Formula, Case, Functional, Remark, Activation barrier (from an intermediate) [eV], Transition-state energy (relative to the separated reactants) [eV], Reverse barrier (from an intermediate) [eV]
"AlN(0001) with 3 NH2 + 1 NH3 per four top-layer Al atoms, one on each", "etch step *Al + *NH2 + HF(g) + H2O(g) → *Al-F + H2O(g) + NH3(g) (HF turning NH2 into NH3, with H2O as the proton's relay), simulation box with 1.00 nm² in-plane area", rev-vdW-DF2//r2SCAN+rVV10, not checked against measurements; the polar slab has an unscreened field, 1.61, 0.35, 0.44